Formula & Symmetry & Method & Density [g cm⁻³] & Average nearest-neighbor distance [Å] & Unit cell dimension a [Å] & Lattice constant c [Å] & Shortest distance between gallium and a neighbouring atom [Å] \\
\hline
La$_2$GaTe & P4/mmm, no. 123 & r²SCAN & 5.991 & 3.201 & 4.535 & 6.403 & 3.201 \\